aqueous species Fe(CN)6³⁻, octahedral, doublet, ligand bound by 6 C; ligand, in any protonation state: cyanide | ωB97M-V/SMD//B3LYP-D4 with no outer waters (remark: a species' energy may be somewhat high, as it was relaxed in another filling of its open shell) | HOMO energy: -9.612 eV | LUMO energy (may be a diffuse state): -0.726 eV | continuum solvation energy: -1399.9 kJ/mol | dipole moment (about the center of mass): 0.00 D
cubic yttria, Ta at an interstitial site | r2SCAN with HSE06 band edges (remark: a lower state may be missing) | highest stable charge: 5 e | lowest stable charge: -1 e
[B(H3SiO4)(OH)2] dissolved in water, trigonal planar, singlet, ligand bound by 1 O, protonated at O ×3; ligand, in any protonation state: silicate | ωB97M-V/SMD//B3LYP-D4 with no outer waters | intrinsic atomic orbital charge on B: 0.99 e | intrinsic atomic orbital charge on the H3SiO4 ligand: -0.36 e | mean intrinsic atomic orbital charge per hydroxide ligand: -0.32 e | intrinsic atomic orbital charge on the most positive H: 0.428 e
boron carbide in Cm, Al at an interstitial site, under the most favourable growth conditions for the dopant, Δμ_Al = -0.17 eV relative to the elemental phase | r2SCAN with HSE06 band edges (remark: a lower state may be missing; an unsure finite-size correction; not checked against measurements) | formation energy with Fermi level at valence band top (charge +3): 0.62 eV
gaseous Ni(iPr-fmd)2, iPr-fmd: N,N'-diisopropylformamidinato | PBE0-D3(BJ) (remark: a ground state's spin is unsure) | shortest Ni-N distance (centre to ligand): 1.923 Å | longest Ni-N distance (centre to ligand): 1.927 Å | intrinsic atomic orbital charge on the central Ni: 0.89 e | Bader charge on the central Ni: 0.97 e
titanium(0001) in P63/mmc, unreconstructed surface | PBEsol (remark: not checked against measurements) | work function: 4.52 eV; vs experiment: Ti (hcp, P63/mmc): work function 4.45 eV ((0001) face)
am-In2O3, O atom (neighbours In at 2.05 Å (which has 6 O), In at 2.11 Å (6 O), In at 2.20 Å (6 O), In at 2.23 Å (6 O)), quenched sample no. 4, free of defects, convolved with a 1 eV broadening function, energies calibrated on the observed peak of ZnO | r2SCAN with a full core hole (remark: not checked against measurements; a learned potential made the glass) | peak cross-section of the O K-edge absorption (1st of 2 peaks): 1.04 Mb | peak cross-section of the O K-edge absorption (2nd of 2 peaks): 0.98 Mb
gas-phase dissociative electron attachment e⁻ + Zr(CF3)(OMe)3 → Zr(OMe)3 + CF3⁻ | ωB97M-V//ωB97X-D3(BJ) (remark: not checked against measurements) | thermochemical threshold energy at 0 K: 1.49 eV